{"formula": "ZrSnSe4", "sg": "P2/m, #10", "case": "freestanding sheet, 2 ML", "xc": "PBE+D3(BJ)", "cleavage energy [J/m²]": 0.41}
{"formula": "MoReS4", "sg": "Pm, #6", "case": "freestanding sheet, 2 ML", "xc": "PBE+D3(BJ)", "cleavage energy [J/m²]": 0.59}
{"formula": "YB6 (111) surface", "sg": "Pm-3m, #221", "case": "11.7 Å thick", "xc": "r2SCAN", "WF [eV]": 4.16, "observed": "YB6 (Pm-3m): work function = 2.2 eV (apparent (Richardson) work function, thermionic emission)"}
{"formula": "B31 NiSi (100) surface", "case": "5.1 Å thick", "xc": "PBEsol", "WF [eV]": 4.92, "observed": "NiSi (Pnma): work function = 4.82 eV"}